With PBEsol, we obtain for zirconium incorporated on the hafnium sublattice (ZrHf) in Hf₃Ti₃GeSi₂ in P31m (1 out of 9) a substitutional energy of -0.15 eV.
Calculations on boron incorporated on the nitrogen sublattice (BN) in NbCrN in P4/nmm (1 out of 8) with vdW-DF3-opt1 (remark: doubtful: it includes the strain energy of another functional's geometry) yield a substitutional energy of 2.42 eV.
With optPBE-vdW, we obtain for lead incorporated on the tin sublattice (PbSn) in La₃Sn₄Bi in I4/mcm (1 out of 16) (remark: doubtful: it includes the strain energy of another functional's geometry) a substitutional energy of 0.29 eV.
Calculations on cadmium incorporated on the zinc sublattice (CdZn) in AgZn₄In in F4̄3m (1 out of 16) with r2SCAN (remark: doubtful) yield a substitutional energy of 0.04 eV.
With PET-OMAD-S+D3(BJ) (machine-learned potential), we obtain for arsenic incorporated on the copper sublattice (AsCu) in chalcopyrite CuInS₂ (1 out of 8) a substitutional energy of 2.32 eV.
Calculations on indium incorporated on the silicon sublattice (InSi) in Nb₄AlSiC₂ in P6̄m2 (1 out of 4) with LDA (remark: doubtful: it includes the strain energy of another functional's geometry) yield a substitutional energy of 1.19 eV.
Calculations on Ta substituting for Y in AlB2-type YB2 in P6/mmm (1 in 8) with HSE06 (remark: doubtful: it includes the strain energy of another functional's geometry) yield a substitutional energy of -0.84 eV.
Calculations on cadmium incorporated on the silver sublattice (CdAg) (9-fold site) in CaAg₄Al₆ in P6̄m2 (1 out of 12) with SCAN (remark: doubtful: it includes the strain energy of another functional's geometry) yield a substitutional energy of 1.06 eV.
With OFR2, we obtain for Cu substituting for Ni in VNiP in P-62m (1 in 9) (remark: doubtful: it includes the strain energy of another functional's geometry) a substitutional energy of 1.15 eV.
With TM, we obtain for S substituting for N (next to 6 Hf) in Hf2ZrTiN4 in P3m1 (1 in 16) (remark: doubtful: it includes the strain energy of another functional's geometry) a substitutional energy of 2.71 eV.
With r2SCAN+rVV10, we obtain for Ag substituting for Cd in MgCdGe2P4 in I-4 (1 in 5) a substitutional energy of 1.27 eV.
Calculations on bromine incorporated on the sulfur sublattice (BrS) in WSTe in F4̄3m (1 out of 16) with PBEsol yield a substitutional energy of 0.86 eV.
With HSE06, we obtain for bromine incorporated on the chlorine sublattice (Br_Cl) in VH₄O₂Cl₂ in C2/m (1 out of 10) (remark: not the ground state; doubtful: it relaxed to a cell whose proportions differ from the given one's by over 8%) a substitutional energy of 0.46 eV.
With OFR2, we obtain for Zn substituting for Hg in zinc-blende HgSe in F-43m (1 in 16) a substitutional energy of -0.96 eV.
Calculations on Li substituting for Ag in La6AuAg in C2/m (1 in 4) with r2SCAN yield a substitutional energy of 0.42 eV.
With BEEF-vdW, we obtain for arsenic incorporated on the tin sublattice (AsSn) in La₅AuSn₂ in Pbam (1 out of 8) (remark: doubtful: it includes the strain energy of another functional's geometry) a substitutional energy of -0.87 eV.
Calculations on aluminum incorporated on the tin sublattice (AlSn) (site 6 of 8) in Au₅Cu₃Sn₈ in P3m1 (1 out of 24) with rev-vdW-DF2 (remark: doubtful: it includes the strain energy of another functional's geometry) yield a substitutional energy of -0.14 eV.
With r2SCAN, we obtain for Ag substituting for Ti in Ti2Pd3 in C2/m (1 in 12) (remark: doubtful: it includes the strain energy of another functional's geometry) a substitutional energy of 1.00 eV.
Calculations on Ge substituting for Ga (site 4 of 5) in Ga5Al3N5P3 in P3m1 (1 in 15) with PBEsol yield a substitutional energy of 1.26 eV.
With r2SCAN, we obtain for tin incorporated on the germanium sublattice (SnGe) (next to 6 Cu and 3 Rh) in CuRhGe in P6̄2m (1 out of 9) a substitutional energy of 0.55 eV.
With SevenNet-l3i5 (machine-learned potential), we obtain for phosphorus incorporated on the sulfur sublattice (PS) (site 1 of 4) in In₃GaSe₂S₂ in Pm (1 out of 8) (remark: doubtful: it includes the strain energy of another functional's geometry) a substitutional energy of 1.51 eV.
Calculations on magnesium incorporated on the germanium sublattice (MgGe) in A15 Mo₃Ge (1 out of 8) with optB88-vdW (remark: doubtful: it includes the strain energy of another functional's geometry) yield a substitutional energy of 0.91 eV.
Calculations on Br substituting for Te in AgAlSTe in I212121 (1 in 8) with SCAN (remark: doubtful: it includes the strain energy of another functional's geometry) yield a substitutional energy of 0.55 eV.
Calculations on Ti substituting for Hf in HfNi2ZnAl4 in I4/mmm (1 in 4) with HSE06 yield a substitutional energy of 0.15 eV.